First-principles data

MACE-MPA-0 (machine-learned potential) gives Nb6Se3S in Amm2 (remark: doubtful: it includes the strain energy of another functional's geometry) an energy of mixing from Nb3Se2 and Nb3S2 in the I4/mmm structure of -7.619 meV/atom. MACE-MPA-0 (machine-learned potential) predicts that Nb3SeS in Cmcm, #63 (remark: doubtful: it includes the strain energy of another functional's geometry) has an energy of mixing from Nb3Se2 and Nb3S2 in the I4/mmm structure of -13.97 meV/atom.